Calculated properties

Task: estimate the transition-state theory on HSE06-D3(BJ)//r2SCAN+rVV10 result for the reaction O-H* + Ru(tmm)(CO)3 → O-Ru(CO)3(tmm·H)* (Ru(tmm)(CO)3 = tricarbonyl(trimethylenemethane)ruthenium) at a full inhibitor layer of (dimethylamino)trimethylsilane (bound by SiMe3(NMe2) + H* → SiC3H9* + C2H7N; 2.7 per nm²) on amorphous Al2O3 with 7.2 OH per nm² (1.11 nm² cell, gas at 10 Pa) (remark: not checked against measurements; one patch of a glass that a learned potential made; the slab has a lower form; with estimated vibrations).
Answer: Arrhenius activation energy E_a with the adsorbed state as initial state, T = 250 °C 2.79 eV, log10(k/s⁻¹) from the adsorbed state at 250 °C -14.9, log10(k_rev/s⁻¹) at 250 °C 5.2 and log10 of the forward rate per site in s⁻¹ at 250 °C, ignoring the reverse reaction -22.7

Task: estimate the transition-state theory on ωB97M-V//r2SCAN+rVV10 result for the reaction Cl* + SiMe3(NMe2) → NMe2* + SiMe3Cl (SiMe3(NMe2) = (dimethylamino)trimethylsilane) on α-cristobalite SiO2(101) with 4.9 Cl per nm² (1.63 nm² cell, gas at 10 Pa) (remark: r2SCAN+rVV10 missed its lab check on sticking probabilities).
Answer: Arrhenius activation energy E_a with the adsorbed state as initial state, T = 250 °C 1.64 eV, log10(k/s⁻¹) from the adsorbed state at 250 °C -6.6, log10(k_rev/s⁻¹) at 250 °C -7.9 and decadic logarithm of the reaction probability per incident molecule at 250 °C -19.7

Task: estimate the transition-state theory on r2SCAN+rVV10 result for the reaction MoO2Cl2 → MoO2Cl2* (between the inhibitors) at a full inhibitor layer of acetylacetone (enol) (bound by Hacac → C5H7O2* + ½ H2; 3.4 per nm²), less one molecule per cell, on clean (100)-oriented TiN surface (1.78 nm² cell, gas at 10 Pa) (remark: not checked against measurements; from a constrained structure, not a true saddle; the adsorbed precursor is ionized, so this holds only at about one per cell; the top may be a constrained point on the way into the layer; with estimated vibrations).
Answer: Arrhenius activation energy E_a with the adsorbed state as initial state, T = 400 °C 0.11 eV, log₁₀ of the Arrhenius prefactor for the surface reaction starting from the adsorbed state, in s⁻¹, at 400 °C 12.2 and log10(k/s⁻¹) from the adsorbed state at 400 °C 11.4

Q: What does transition-state theory on r2SCAN+rVV10 give for the reaction MoO2Br2 → MoO2Br* + Br* at a full inhibitor layer of bis(dimethylamino)dimethylsilane (bound by SiMe2(NMe2)2 → SiC6H17N2* + ½ H2; 2.0 per nm²) on clean (110) facet of Mo (1.54 nm² cell, gas at 10 Pa) (remark: not checked against measurements; from a constrained structure, not a true saddle; the adsorbed precursor is ionized, so this holds only at about one per cell; the inhibitors move aside, over an unknown barrier; the rate leaves out the wait in a deeper state, so may be far too fast; the top may be a constrained point on the way into the layer; with estimated vibrations)?
A: The Arrhenius activation energy E_a with the adsorbed state as initial state, T = 400 °C is 0.16 eV, the log₁₀ of the Arrhenius prefactor for the surface reaction starting from the adsorbed state, in s⁻¹, at 400 °C is 12.4 and the log10(k/s⁻¹) from the adsorbed state at 400 °C is 11.1.